Computed values

When Ga5Cu2Sr in Immm is calculated with r2SCAN, the plasma frequency is 5.47 eV, the rms Fermi velocity is 8.70 ×10⁵ m/s, the resistivity times mean free path is 14.9 ×10⁻¹⁶ Ω m², the lowest plasma frequency is 4.81 eV, the highest plasma frequency is 6.27 eV and the resistivity times mean free path along best axis is 11.6 ×10⁻¹⁶ Ω m².

We ran r2SCAN on IrCa3Si3 in Cmcm and found that its plasma frequency is 2.96 eV, its rms Fermi velocity is 4.09 ×10⁵ m/s, its resistivity times mean free path is 24.2 ×10⁻¹⁶ Ω m², its lowest plasma frequency is 1.58 eV, its highest plasma frequency is 4.31 eV and its resistivity times mean free path along best axis is 12.0 ×10⁻¹⁶ Ω m².

When GaPt2CeSi in P4/nmm is calculated with r2SCAN, the plasma frequency is 3.71 eV, the rms Fermi velocity is 4.01 ×10⁵ m/s, the resistivity times mean free path is 15.5 ×10⁻¹⁶ Ω m², the lowest plasma frequency is 2.34 eV, the highest plasma frequency is 4.23 eV and the resistivity times mean free path along best axis is 12.2 ×10⁻¹⁶ Ω m².

We ran r2SCAN on Ca11Pd4Ag9 in Cmmm and found that its plasma frequency is 3.93 eV, its rms Fermi velocity is 6.06 ×10⁵ m/s, its resistivity times mean free path is 21.7 ×10⁻¹⁶ Ω m², its lowest plasma frequency is 3.56 eV, its highest plasma frequency is 4.51 eV and its resistivity times mean free path along best axis is 17.6 ×10⁻¹⁶ Ω m².

We ran r2SCAN on InMg3Sc4 in I4/mmm and found that its plasma frequency is 2.37 eV, its rms Fermi velocity is 2.68 ×10⁵ m/s, its resistivity times mean free path is 26.2 ×10⁻¹⁶ Ω m², its lowest plasma frequency is 2.35 eV, its highest plasma frequency is 2.41 eV and its resistivity times mean free path along best axis is 25.1 ×10⁻¹⁶ Ω m².

We ran r2SCAN on PtMg2 in Pnma and found that its plasma frequency is 6.05 eV, its rms Fermi velocity is 9.25 ×10⁵ m/s, its resistivity times mean free path is 13.0 ×10⁻¹⁶ Ω m², its lowest plasma frequency is 5.75 eV, its highest plasma frequency is 6.39 eV and its resistivity times mean free path along best axis is 12.0 ×10⁻¹⁶ Ω m².

We ran r2SCAN on In3Rh2Ba4 in C2/m and found that its plasma frequency is 2.41 eV, its rms Fermi velocity is 3.60 ×10⁵ m/s, its resistivity times mean free path is 32.7 ×10⁻¹⁶ Ω m², its lowest plasma frequency is 1.85 eV, its highest plasma frequency is 3.04 eV and its resistivity times mean free path along best axis is 21.9 ×10⁻¹⁶ Ω m².

We ran r2SCAN on GaVTaC in P6_3mc and found that its plasma frequency is 4.06 eV, its rms Fermi velocity is 4.30 ×10⁵ m/s, its resistivity times mean free path is 14.0 ×10⁻¹⁶ Ω m², its lowest plasma frequency is 2.60 eV, its highest plasma frequency is 4.62 eV and its resistivity times mean free path along best axis is 10.9 ×10⁻¹⁶ Ω m².

When Bi2Y2O7 in Fd-3m is calculated with r2SCAN, the plasma frequency is 1.30 eV, the rms Fermi velocity is 1.24 ×10⁵ m/s, the resistivity times mean free path is 38.8 ×10⁻¹⁶ Ω m² and the spin polarisation of current is 28 %.

When InPt4MgSc2 in P4/mmm is calculated with r2SCAN, the plasma frequency is 6.25 eV, the rms Fermi velocity is 7.43 ×10⁵ m/s, the resistivity times mean free path is 9.72 ×10⁻¹⁶ Ω m², the lowest plasma frequency is 5.71 eV, the highest plasma frequency is 6.50 eV and the resistivity times mean free path along best axis is 9.60 ×10⁻¹⁶ Ω m².

When MgRh4Ga3 in R-3m is calculated with r2SCAN, the plasma frequency is 4.67 eV, the rms Fermi velocity is 7.59 ×10⁵ m/s, the resistivity times mean free path is 20.7 ×10⁻¹⁶ Ω m², the lowest plasma frequency is 4.53 eV, the highest plasma frequency is 4.75 eV and the resistivity times mean free path along best axis is 20.5 ×10⁻¹⁶ Ω m².

We ran r2SCAN on AuAg2Zr in I-4m2 and found that its plasma frequency is 4.44 eV, its rms Fermi velocity is 4.81 ×10⁵ m/s, its resistivity times mean free path is 12.9 ×10⁻¹⁶ Ω m², its lowest plasma frequency is 3.68 eV, its highest plasma frequency is 4.77 eV and its resistivity times mean free path along best axis is 11.3 ×10⁻¹⁶ Ω m².

When Ti6PdZn in Pm-3 is calculated with r2SCAN, the plasma frequency is 1.93 eV, the rms Fermi velocity is 1.49 ×10⁵ m/s and the resistivity times mean free path is 21.4 ×10⁻¹⁶ Ω m².

We ran r2SCAN on Zr2Se in P4/nmm and found that its plasma frequency is 3.19 eV, its rms Fermi velocity is 4.21 ×10⁵ m/s, its resistivity times mean free path is 22.0 ×10⁻¹⁶ Ω m², its lowest plasma frequency is 1.77 eV, its highest plasma frequency is 3.70 eV and its resistivity times mean free path along best axis is 16.5 ×10⁻¹⁶ Ω m².

We ran r2SCAN on Fe4MoSc in F-43m and found that its plasma frequency is 3.11 eV, its rms Fermi velocity is 2.12 ×10⁵ m/s, its resistivity times mean free path is 12.0 ×10⁻¹⁶ Ω m² and its spin polarisation of current is -22 %.

When CuPt3Fe2 in P4/mmm is calculated with r2SCAN, the plasma frequency is 6.69 eV, the rms Fermi velocity is 6.30 ×10⁵ m/s, the resistivity times mean free path is 8.04 ×10⁻¹⁶ Ω m², the lowest plasma frequency is 6.03 eV, the highest plasma frequency is 6.99 eV and the resistivity times mean free path along best axis is 6.81 ×10⁻¹⁶ Ω m².

When SnZn2Ir4Ti in P4/mmm is calculated with r2SCAN, the plasma frequency is 3.78 eV, the rms Fermi velocity is 5.69 ×10⁵ m/s, the resistivity times mean free path is 21.8 ×10⁻¹⁶ Ω m², the lowest plasma frequency is 3.27 eV, the highest plasma frequency is 4.64 eV and the resistivity times mean free path along best axis is 13.2 ×10⁻¹⁶ Ω m².

We ran r2SCAN on PuB2C in R-3m and found that its plasma frequency is 1.74 eV, its rms Fermi velocity is 1.54 ×10⁵ m/s, its resistivity times mean free path is 32.3 ×10⁻¹⁶ Ω m², its lowest plasma frequency is 1.37 eV, its highest plasma frequency is 1.90 eV and its resistivity times mean free path along best axis is 26.4 ×10⁻¹⁶ Ω m².

We ran r2SCAN on Sc4ZrNi5 in P4/mmm and found that its plasma frequency is 5.41 eV, its rms Fermi velocity is 4.97 ×10⁵ m/s, its resistivity times mean free path is 8.72 ×10⁻¹⁶ Ω m², its lowest plasma frequency is 5.21 eV, its highest plasma frequency is 5.51 eV and its resistivity times mean free path along best axis is 8.19 ×10⁻¹⁶ Ω m².

We ran r2SCAN on Ca3ZnIn12 in P4/mmm and found that its plasma frequency is 5.84 eV, its rms Fermi velocity is 8.90 ×10⁵ m/s, its resistivity times mean free path is 13.7 ×10⁻¹⁶ Ω m², its lowest plasma frequency is 4.41 eV, its highest plasma frequency is 6.43 eV and its resistivity times mean free path along best axis is 11.6 ×10⁻¹⁶ Ω m².

When Ti5Ni4P4 in I4/m is calculated with r2SCAN, the plasma frequency is 2.81 eV, the rms Fermi velocity is 2.25 ×10⁵ m/s, the resistivity times mean free path is 15.0 ×10⁻¹⁶ Ω m², the lowest plasma frequency is 2.56 eV, the highest plasma frequency is 3.24 eV and the resistivity times mean free path along best axis is 11.5 ×10⁻¹⁶ Ω m².

We ran r2SCAN on In2Zn2Ag in P4/mbm and found that its plasma frequency is 8.37 eV, its rms Fermi velocity is 13.3 ×10⁵ m/s, its resistivity times mean free path is 9.59 ×10⁻¹⁶ Ω m², its lowest plasma frequency is 7.62 eV, its highest plasma frequency is 9.71 eV and its resistivity times mean free path along best axis is 7.31 ×10⁻¹⁶ Ω m².

We ran r2SCAN on IrFe2V in P4/mmm and found that its plasma frequency is 4.85 eV, its rms Fermi velocity is 4.20 ×10⁵ m/s, its resistivity times mean free path is 9.59 ×10⁻¹⁶ Ω m², its lowest plasma frequency is 4.78 eV, its highest plasma frequency is 5.00 eV and its resistivity times mean free path along best axis is 9.42 ×10⁻¹⁶ Ω m².

We ran r2SCAN on ScVGe in P4/nmm and found that its plasma frequency is 3.30 eV, its rms Fermi velocity is 3.87 ×10⁵ m/s, its resistivity times mean free path is 18.4 ×10⁻¹⁶ Ω m², its lowest plasma frequency is 2.31 eV, its highest plasma frequency is 3.70 eV and its resistivity times mean free path along best axis is 15.1 ×10⁻¹⁶ Ω m².